| compound | symmetry | theory | ρ_calc [g cm⁻³] | energy relative to the most stable decomposition products [meV per atom] | crystal binding energy relative to isolated atoms [eV atom⁻¹] |
|---|---|---|---|---|---|
| CuAl₂SnSiAs₅ | P1 | DFT (r2SCAN) | 4.64 | 20 | 3.62 |